Computed values

## ordered W₀.₇₅Mo₀.₂₅ (P4/nmm, No. 129)
r2SCAN+SOC results
remark: doubtful: it includes the strain energy of another functional's geometry
formation energy from the elements: 0.01 eV/atom

## In₆La₅Y (Immm, No. 71)
PBEsol results
DOS within ~0.4 eV of EF: 0.719 states/eV per atom
shear modulus (VRH average): 22.51 GPa
modulus of elasticity (Hill average): 59.51 GPa
Voigt-Reuss-Hill Poisson ratio ν_VRH: 0.322
longitudinal sound velocity vl (polycrystalline): 3.480 km/s
aggregate shear-wave velocity VS: 1.783 km/s

## GeN₈Y₆Zn (P-42m, No. 111)
vdW-DF3-opt2 results
theoretical largest energy gap near the Fermi level: 0.381 eV
theoretical occupied-unoccupied gap: 0.381 eV

## AsCuO₂ (P-1, No. 2)
rVV10 results
mean atomic volume: 14.7 Å³ per atom

## Cu₃F₂O₂ (P2₁/c, No. 14)
MS-B86bl results
net magnetization: 0.43 μ_B/atom

## HfTe (P-6m2, No. 187)
PBEsol results
mean atomic volume: 22.7 Å³ per atom

## AlN₂Ta (P3m1, No. 156), (11-20) slab, 4.7 Å film
TASK results
ionisation energy: 2.56 eV

## ordered GaSe₀.₅S₀.₅, I incorporated on the Se sublattice in a sheet, 1 in 8
HISS results
theoretical largest energy gap near the Fermi level: 1.784 eV
theoretical occupied-unoccupied gap: 0.968 eV
net spin magnetic moment per cell: 1 Bohr magnetons
largest local spin magnetic moment μ_spin: 0.130 Bohr magnetons

## Se₂Ta₂Te₄W (P3m1, No. 156), Br incorporated on the Se sublattice (site 1 of 2), 1 in 8
r2SCAN+rVV10 results
remark: doubtful: the cells may differ in a second way, such as a distortion that only some of them made, so their differences needn't come from the stated change
DOS within ~0.4 eV of EF: 0.564 states/eV per atom

## Ge₂RuW (Fm-3m, No. 225), neutral W-on-Ru antisite, 32-atom cell, from the pure elements
WC results
remark: doubtful: it includes the strain energy of another functional's geometry
defect formation enthalpy ΔHf: 0.34 eV

## NbW₇ (P4/mmm, No. 123), Hf incorporated on the Nb sublattice, 1 in 4
HSE06 results
substitutional energy: 0.56 eV

## CoTi₂Zn (P4/mmm, No. 123)
r2SCAN+rVV10 results
DOS within ~0.2 eV of EF: 0.860 states/eV per atom
average band velocity magnitude at EF: 2.691 10⁵ m/s

## GeOZr₃ (Cmcm, No. 63), (100) slab, 3.5 Å film
r2SCAN results
DOS within ~0.2 eV of EF: 0.523 states/eV per atom

## NbMnRuIr (F-43m)
r2SCAN results
DOS within ~0.2 eV of EF: 0.186 states/eV per atom
average band velocity magnitude at EF: 4.694 10⁵ m/s
DOS spin polarization near EF: -4.66 %
shear modulus (VRH average): 105.8 GPa
modulus of elasticity (Hill average): 276.4 GPa
C11: 341.5 GPa

## TiIrCoSi (F-43m), (110) surface, 4.2 Å film
r2SCAN results
remark: not the ground state
electron work function: 4.27 eV

## HfZrGe2 (Pmc21), (010) surface, 10.7 Å film
r2SCAN results
electron work function: 3.81 eV